Computed values

Formula, System, Functional, Remark, "ν⊥(Si) (lower of two modes perpendicular to the path, fixed host) [cm^-1]", Vibrational wavenumber of Si in the frozen host (upper of two modes normal to the path) [cm^-1]
the transition state for diffusion of Si into the Pd(111) surface, "1.7 Si atoms/nm², between its most stable site on the surface and that 2.15 to 4.3 Å deep", rev-vdW-DF2, the saddle leads to a state with a displaced host atom, 301, 455